Computed values

Crystal  System  Method  Mean Born dynamical charge of Si [e]  Mean Born dynamical charge of Zr [e]  Mean Born dynamical charge of Hf [e]  Mean Born dynamical charge of O [e]
monoclinic (P21/c) Hf0.25Zr0.75O2 with Si on 3.12% of the cation sites  stress-free, one quasi-random Zr24Hf7SiO64 cell  r2SCAN+rVV10  3.91  5.26  5.22  -2.60